{"formula": "Tl2CdGeS4 (001)", "sg": "I-42m", "case": "16.2 Å film", "xc": "DFT (r2SCAN)", "surface energy per unit area [J m⁻²]": 0.85}
{"formula": "LaYPS (11-20)", "sg": "R3m", "case": "4.0 Å film", "xc": "DFT (PBEsol)", "surface energy per unit area [J m⁻²]": 1.20}
{"formula": "La2AsSe (001)", "sg": "I4_1/amd", "case": "6.1 Å film", "xc": "rev-vdW-DF2", "remark": "doubtful: it includes the strain energy of another functional's geometry", "surface energy per unit area [J m⁻²]": 0.74}
{"formula": "CoCu2 (11-20)", "sg": "P-6m2", "case": "4.9 Å film", "xc": "hybrid DFT (HSE06)", "remark": "doubtful: it includes the strain energy of another functional's geometry", "surface energy per unit area [J m⁻²]": 1.58}